First-principles data

MACE-MPA-0+D3(BJ) (machine-learned potential) gives KTlHg2Sb2 (P-3m1) a formation energy of -0.15 eV per atom. optPBE-vdW predicts that Li2RuBr6 (R-3) has a formation energy of -1.12 eV per atom. RPA@PBEsol gives V2NbCo3 (P4/mmm) (remark: doubtful: it includes the strain energy of another functional's geometry) a formation energy of -0.07 eV per atom. DFT (LDA) predicts that In4HgTe3 (P2/c) (remark: doubtful: it includes the strain energy of another functional's geometry) has a formation energy of -0.27 eV per atom. DFT-PBEsol gives CePt2Zn3 (P6/mmm) a formation energy of -0.64 eV per atom. DFT-PBEsol gives SrZn2Ga2 (P4/nmm) a formation energy of -0.37 eV per atom. DFT-r2SCAN predicts that Mg2CdSe2Te (Cmc21) has a formation energy of -1.12 eV per atom. DFT-PBEsol gives Mo2CoAl3 (R-3m) a formation energy of -0.32 eV per atom. AM05 gives Mo5Sn (Cmmm) (remark: doubtful: it includes the strain energy of another functional's geometry) a formation energy of 0.16 eV per atom. r2SCAN-L predicts that Pd2AgSn (Pmmm) (remark: doubtful: it includes the strain energy of another functional's geometry) has a formation energy of -0.27 eV per atom. DFT-PBEsol gives TaTi3O8 (R-3) a formation energy of -2.86 eV per atom. r2SCAN+D4 predicts that CH6F6N3P (R-3m) has a formation energy of -1.47 eV per atom. DFT-HSE06 gives Ga3In3P2Sb4 (Cm) (remark: doubtful: it includes the strain energy of another functional's geometry) a formation energy of -0.23 eV per atom. MS-B86bl predicts that BaNbSb2O8 (P-3m1) (remark: doubtful: it includes the strain energy of another functional's geometry) has a formation energy of -1.71 eV per atom. DFT-PBEsol predicts that Ba3Pd2Ag2 (Immm) has a formation energy of -0.36 eV per atom. DFT-HSE06 gives MgZrNi4 (F-43m) a formation energy of -0.33 eV per atom. PBEsol+D3(BJ) predicts that Hg2Sn2S3Te (P4mm) (remark: doubtful: it includes the strain energy of another functional's geometry) has a formation energy of -0.33 eV per atom. SevenNet-0 (machine-learned potential) gives Ca2ScNbO6 (Fm-3m) a formation energy of -3.00 eV per atom. DFT (LDA) predicts that Y5NiS4 (I4/m) (remark: doubtful: it includes the strain energy of another functional's geometry) has a formation energy of -1.92 eV per atom. PET-OMat-S (machine-learned potential) gives CsScMnI6 (P312) a formation energy of -1.20 eV per atom. DFT (LDA) gives Ga4As3Sb (P-4m2) (remark: doubtful: it includes the strain energy of another functional's geometry) a formation energy of -0.24 eV per atom. DFT-HSE06 gives NbMn2Fe (P4/mmm) (remark: doubtful: it includes the strain energy of another functional's geometry) a formation energy of 0.59 eV per atom. PET-OMat-S (machine-learned potential) gives RuZn2Cu4 (R3m) a formation energy of 0.06 eV per atom. DFT-HSE06 gives Rb3TaCO8 (Cm) a formation energy of -1.81 eV per atom.